Relaxed structures from a DFT study of MgZnO2 (Pmc21) with Ge on 6.25% of the Mg sites (1.3×10²¹ cm⁻³); ordered alloy, periodic array of neutral dopants, at the undoped r2SCAN lattice

They can include metastable forms, forms that only their symmetry keeps from distorting, and reference structures, such as a clean host or a free molecule. Many lattices were held, and may come from another functional.

A doped cell (1 Ge, 15 Mg, 32 O and 16 Zn atoms), relaxed in r2SCAN on the undoped crystal's lattice:
64
Lattice="6.5291 5.614 5.1527 -6.5291 -5.614 5.1527 6.5291 -5.614 -5.1527" pbc="T T T"
Zn 4.921 -3.754 -2.393
Zn 8.138 -3.753 -2.392
O 3.236 -4.716 -1.994
O 6.53 -4.686 -1.802
Zn 1.61 -7.51 0.016
Mg 3.207 -4.676 -0.031
Zn 1.614 -1.856 0.019
Zn 4.886 -1.817 -0.031
Zn 8.173 -1.817 -0.03
Mg 6.53 -4.655 0.227
O 4.779 -3.687 0.45
O 8.28 -3.687 0.451
O 0.001 -6.529 0.591
O 3.237 -6.55 0.605
O 1.6 -3.739 0.581
O 3.238 -0.9 0.591
O 6.529 -0.907 0.608
O 9.821 -0.9 0.592
O 1.527 -9.416 0.717
O 0.001 -0.827 0.764
O 6.529 -4.692 2.271
Zn 4.873 -3.73 2.464
Zn 8.186 -3.73 2.464
Mg 0.001 -6.552 2.564
Mg 3.289 -6.556 2.582
Zn -1.637 -3.757 2.574
Zn 1.638 -3.758 2.573
Mg 3.282 -0.966 2.556
Mg 6.53 -0.977 2.578
Mg 9.777 -0.966 2.556
Zn 4.902 1.875 2.572
Zn 8.158 1.875 2.572
Mg 0.001 -0.932 2.772
O -1.64 -7.437 3.134
O 1.641 -7.436 3.134
O -1.668 -1.88 3.139
O 1.669 -1.881 3.139
O -3.29 -4.68 3.19
O 0.001 -4.689 3.187
O 3.291 -4.68 3.19
O 4.899 -1.889 3.182
O 8.16 -1.889 3.182
O 3.294 0.898 3.159
O 6.53 0.905 3.162
Ge 6.531 -4.692 5.069
Zn -1.687 -1.91 5.117
Zn 1.689 -1.91 5.117
Mg 3.323 0.939 5.122
Mg 6.529 0.951 5.13
Mg -3.316 -4.654 5.167
Mg 3.317 -4.655 5.167
Mg 0 -4.645 5.162
Zn 4.921 -1.896 5.169
Zn 4.916 3.758 5.172
O 0.001 -1.068 5.595
O -1.669 -3.779 5.738
O 1.67 -3.779 5.738
O 4.93 1.875 5.734
O 3.293 -0.936 5.758
O 5.005 -3.803 5.869
Mg 0 -0.995 7.584
Mg 3.241 -0.942 7.735
O -1.602 -1.852 8.329
O 1.602 -1.852 8.328
